Calculated properties

DFT (PBEsol) gives P substituting for O (site 2 of 2) in Ba3Fe2O5Te (space group P4/mmm) (1 in 15) (remark: not the ground state) a DOS within ~0.4 eV of EF of 0.506 states/eV per atom, an electron spin polarization in an energy window around EF of -22.34 %, a net magnetic moment of the simulation cell (spin only) of 21.36 Bohr magnetons and a largest on-site spin moment of 3.207 Bohr magnetons. DFT (PBEsol) predicts that Ga substituting for B in Ni2B (space group I4/mcm) (1 in 8) has a DOS within ~0.4 eV of EF of 0.690 states/eV per atom. DFT (PBEsol) predicts that Y substituting for Ca in Ca2CuO3 (space group Immm) (25% Y) has a DOS within ~0.4 eV of EF of 0.234 states/eV per atom. TASK predicts that a neutral Al vacancy (next to 9 Al and 3 Zn) in Zn2Ga3Al6 (space group R-3m) (44-atom cell) has a DOS within ~0.4 eV of EF of 0.318 states/eV per atom. r2SCAN meta-GGA predicts that a Co_Fe center (site 3 of 6) in MnFe₆PtNi₈ (space group I4mm) (16.7% Co) has a DOS within ~0.4 eV of EF of 0.628 states/eV per atom, an electron spin polarization in an energy window around EF of -58.04 %, a net magnetic moment of the simulation cell (spin only) of 26.39 Bohr magnetons and a largest on-site spin moment of 3.547 Bohr magnetons. DFT (PBEsol) predicts that Sb substituting for As in Pd2AsTe (space group P21/c) (1 in 8) has a DOS within ~0.4 eV of EF of 0.463 states/eV per atom. r2SCAN meta-GGA predicts that a neutral Hᵢ center in CuInSn (space group R3̄m) (24-atom cell) has a DOS within ~0.4 eV of EF of 0.322 states/eV per atom. DFT (PBEsol) predicts that AuGa₂Se₄ (space group P4̄2m) has a DOS within ~0.4 eV of EF of 0.430 states/eV per atom. DFT (PBEsol) predicts that a neutral Va_Ag center (site 2 of 3) in CaAg₆Al₆ (space group C2/m) (26-atom cell) has a DOS within ~0.4 eV of EF of 0.305 states/eV per atom. DFT (PBEsol) predicts that Sr₂Pt₂SbAs₃ (space group Amm2) has a DOS within ~0.4 eV of EF of 0.334 states/eV per atom. r2SCAN meta-GGA gives a neutral Va_Te center in Sc₆PtTe₂ (space group P31m) (27-atom cell) a DOS within ~0.4 eV of EF of 1.048 states/eV per atom. HSE06 hybrid DFT gives Ga4NP2Sb (space group Pmm2) a DOS within ~0.4 eV of EF of 0.070 states/eV per atom. HSE06 hybrid DFT gives an Ir_Si center in ZrNi₂Si₂ (space group I4/mmm) (1 in 10) a DOS within ~0.4 eV of EF of 0.410 states/eV per atom. r2SCAN meta-GGA gives a Ge_Si center (site 1 of 3) in Co₂Ni₃Si₁₀ (space group I4/mmm) (10% Ge) a DOS within ~0.4 eV of EF of 0.165 states/eV per atom. HSE06 hybrid DFT gives a neutral Nᵢ center in EuAgP (space group P6₃/mmc) (24-atom cell) (remark: doubtful) a DOS within ~0.4 eV of EF of 0.161 states/eV per atom. r2SCAN meta-GGA gives Ta₆FeIr (space group Pm3̄) a DOS within ~0.4 eV of EF of 0.558 states/eV per atom, an isotropic shear modulus μ (Hill approximation) of 119.5 GPa, an E_Hill of 308.2 GPa, an elastic modulus C11 of 485.7 GPa, an elastic modulus C12 of 123.1 GPa and an elastic modulus C44 of 89.87 GPa.